We ran rev-vdW-DF2//r2SCAN+rVV10 on the reaction Al-N-H* + TaCl5 → Al-N-TaCl4* + HCl (next cycle's ligand exchange; following N-H* + AlMe3 → N-AlMe2* + CH4 and then N-AlMe2* + NH3 → N-AlMe(NH2)* + CH4 and then N-AlMe(NH2)* + NH3 → N-Al(NH2)2* + CH4; the grafted Al is bonded to one N and two NH2 of the surface) on β-Si3N4(0001) terminated with 6.0 NH2 and 6.0 NH groups per nm² (computational cell spanning 1.50 nm^2) (remark: r2SCAN+rVV10 missed its lab check on barriers; a higher saddle may lie on the way; other bonds change too) and found that its ΔE‡ relative to the adsorbed reactants is 0.98 eV and its overall kinetic barrier (largest E_later − E_earlier over all pairs of states, counting desorption) is 1.23 eV. We ran ωB97M-V//r2SCAN+rVV10 on the etch step (*O)2SiF2 + CF3(g) → (*O)SiF2• + *OCF3 (CF3• breaking the Si-O back bond, from the O side; once the site has reacted with 1 HF) on amorphous SiO2 film surface carrying 4.1 fluorine atoms per nm² (starting geometry around one Si atom: Si-F bonds of 1.56 and 1.57 Å, Si-O bonds of 1.60 and 1.60 Å, in a cell of 1.45 nm²) (remark: r2SCAN+rVV10 missed its lab check on barriers; one patch of a glass that a learned potential made; one site of one small amorphous model; semilocal DFT tends to lower or remove radicals' barriers; the surface is metastable, as it has a lower form) and found that its reaction barrier with respect to the adsorbed reactant is 3.69 eV, its reverse reaction barrier is 2.41 eV and its overall activation barrier (maximum energy increase from any state to a subsequent one) is 3.69 eV. We ran RPBE//r2SCAN+rVV10 on the reaction SnCl2(g) + H* → SnHCl2* (insertion in a surface bond) at a surface Ge atom on H-covered Ge(001)-2×1 (2.56 nm² simulation cell) (remark: not checked against measurements; a lower path may exist) and found that its activation energy with respect to the adsorbed reactant is 1.21 eV, its ETS relative to separated reactants is 1.47 eV, its Ea,rev is 1.37 eV and its effective energy barrier (largest climb from any state to any later state on the path) is 1.47 eV. When the etch step (*Si)2(*SiI)SiI + Cl2(g) → (*Si)2SiICl + *SiICl (Cl2 breaking the Si-Si dimer bond) on (2×1)-reconstructed Si(100) surface with each dimer atom capped by a single I (lateral cell size: 1.18 nm²) is calculated with HSE06-D3(BJ)//r2SCAN+rVV10 (remark: r2SCAN+rVV10 missed its lab check on barriers; a lower path may exist; includes the strain of a crowded layer; its electronic state is in doubt; the saddle may be that of another motion), the reaction barrier measured from the adsorbed initial state is 1.72 eV, the TS energy relative to isolated reactants is 1.49 eV, the Ea,rev is 1.43 eV and the overall reaction barrier, taken as the greatest climb from any state to one after it is 1.72 eV.